{"formula": "non-crystalline SiO2 with 4.1 surface OH groups per square nanometer", "case": "reaction O-[C3H9Si]* + HfCpCl3 → O-Hf(C5H5)Cl2* + [C3H9Si]Cl (HfCpCl3 = trichloro(cyclopentadienyl)hafnium) at a full inhibitor layer of (dimethylamino)trimethylsilane (bound by SiMe3(NMe2) + H* → SiC3H9* + C2H7N; 2.8 per nm²), less one molecule per cell,, supercell area 1.45 nm², p_gas = 10 Pa", "xc": "transition-state theory on rev-vdW-DF2//r²SCAN+rVV10", "remark": "not checked against measurements; one patch of a glass that a learned potential made; the slab has a lower form; with estimated vibrations", "log10 of the net rate per site in s⁻¹, ignoring competing reactions (150 °C)": -18.6, "log10 of the net rate per site in s⁻¹, ignoring competing reactions (250 °C)": -15.4, "log10 of the net rate per site in s⁻¹, ignoring competing reactions (350 °C)": -13.2}
{"formula": "coincidence interface of Cu(111) with Al-terminated wurtzite AlN(0001)", "case": "13:9 heterointerface supercell, azimuthal angle 13.9°, misfit strain of -2.2% and -2.2% accommodated in AlN", "xc": "RPBE", "remark": "not checked against measurements; an idealized interface", "work of cleaving inside the Cu, leaving its interfacial layer attached [J/m²]": 1.93}